First-principles data

r2SCAN predicts that trigonal Bi₂ZnO₆ in P3̄1m (remark: without LO-TO splitting) has a highest phonon wavenumber at q = 0 (without LO–TO splitting) of 557 cm^-1. HSE06 + SOC predicts that holes in Na2PtO2 in Immm has a Seebeck coefficient at 300 K and a carrier concentration of 1e+18 cm⁻³ of 777 μV/K, a Seebeck coefficient at 300 K and a carrier concentration of 1e+19 cm⁻³ of 579 μV/K, a Seebeck coefficient at 300 K and a carrier concentration of 1e+20 cm⁻³ of 381 μV/K and a Seebeck coefficient at 300 K and a carrier concentration of 1e+21 cm⁻³ of 189 μV/K. HSE06 + SOC gives CB electrons in monoclinic K₂Al₂O₃F₂ in C2/m a Seebeck coefficient at 600 K and a carrier concentration of 1e+18 cm⁻³ of -493 μV/K, a Seebeck coefficient at 600 K and a carrier concentration of 1e+19 cm⁻³ of -298 μV/K and a Seebeck coefficient at 600 K and a carrier concentration of 1e+20 cm⁻³ of -124 μV/K. r2SCAN gives AgCu3V4O12 in Im-3 (remark: has imaginary modes) a wavenumber of the most imaginary phonon mode of -132 cm^-1. r2SCAN + SOC gives electrons in Na2Te2O7 in Imma a Seebeck coefficient at 900 K and a carrier concentration of 1e+18 cm⁻³ of -536 μV/K, a Seebeck coefficient at 900 K and a carrier concentration of 1e+19 cm⁻³ of -340 μV/K and a Seebeck coefficient at 900 K and a carrier concentration of 1e+20 cm⁻³ of -158 μV/K. r2SCAN gives tetragonal CaIn in I4/mmm a Ca RMS displacement per axis at 298 K of 0.116 Å and an In RMS displacement per axis at 298 K of 0.117 Å. HSE06 predicts that trigonal La₂SeS₂ in P3̄m1 has an ε_inf of 6.09, an index of refraction (n) of 2.47, a Δn of 0.033, an optical reflectivity at photon energies below Eg of 0.179 and an αe of 20.9 Å³ per formula unit. r2SCAN predicts that LiSrC3O3N3 in C2/c (remark: without LO-TO splitting) has a highest phonon wavenumber at q = 0 (without LO–TO splitting) of 1580 cm^-1.